Simulation summary

Au in Fm-3m, (111) surface, 14.1 Å film
functional: PBE+D3
DOS within ~0.2 eV of EF: 0.297 states/eV per atom

orthorhombic TaNbO5 in Pmc21
functional: DFT-PBE
ρ: 4.689 g/cm3
average distance from each atom to its closest neighbor: 1.862 Å
unit-cell edge length a: 3.600 Å
unit-cell parameter b: 5.762 Å
unit-cell edge length c: 12.08 Å
average bond length from Ta to its 5 closest atoms: 1.938 Å